When GaInTe5 in I-4 (temperature: 600, carriers: electrons, doping: 19) is calculated with DFT-r2SCAN, the mobility of electrons at 600 K by AMSET along the second-best axis is 37 cm²/(V s), the share of polar phonons in the pure crystal's scattering of electrons at 600 K is 95 %, the rate at which polar phonons scatter electrons in the pure crystal at 600 K is 95.0 per ps, the mobility with 10¹⁹ electrons per cm³ at 600 K by AMSET is 46 cm²/(V s), the conductivity with 10¹⁹ electrons per cm³ at 600 K by AMSET is 74 S/cm and the peak power factor with electrons at 600 K by AMSET along the best axis is 34.8 μW/(cm K²). When BiRhTi in F-43m (temperature: 600, carriers: electrons, doping: 19) is calculated with DFT-r2SCAN, the mobility of electrons at 600 K by AMSET along the second-best axis is 7 cm²/(V s), the share of polar phonons in the pure crystal's scattering of electrons at 600 K is 85 %, the rate at which polar phonons scatter electrons in the pure crystal at 600 K is 79.0 per ps, the mobility with 10¹⁹ electrons per cm³ at 600 K by AMSET is 7 cm²/(V s), the conductivity with 10¹⁹ electrons per cm³ at 600 K by AMSET is 11 S/cm and the peak power factor with electrons at 600 K by AMSET along the best axis is 40.3 μW/(cm K²). When Th3Sb4 in I-43d (temperature: 600, carriers: electrons, doping: 19) is calculated with DFT-r2SCAN, the mobility of electrons at 600 K by AMSET along the second-best axis is 130 cm²/(V s), the share of polar phonons in the pure crystal's scattering of electrons at 600 K is 96 %, the rate at which polar phonons scatter electrons in the pure crystal at 600 K is 31.1 per ps, the mobility with 10¹⁹ electrons per cm³ at 600 K by AMSET is 125 cm²/(V s), the conductivity with 10¹⁹ electrons per cm³ at 600 K by AMSET is 725 S/cm and the peak power factor with electrons at 600 K by AMSET along the best axis is 29.7 μW/(cm K²). We ran DFT-r2SCAN on Tl2InGaTe4 in P4/nbm (temperature: 600, carriers: electrons, doping: 19) and found that its mobility of electrons at 600 K by AMSET along the second-best axis is 26 cm²/(V s), its share of polar phonons in the pure crystal's scattering of electrons at 600 K is 98 %, its rate at which polar phonons scatter electrons in the pure crystal at 600 K is 180.6 per ps, its mobility with 10¹⁹ electrons per cm³ at 600 K by AMSET is 29 cm²/(V s), its conductivity with 10¹⁹ electrons per cm³ at 600 K by AMSET is 46 S/cm and its peak power factor with electrons at 600 K by AMSET along the best axis is 21.2 μW/(cm K²).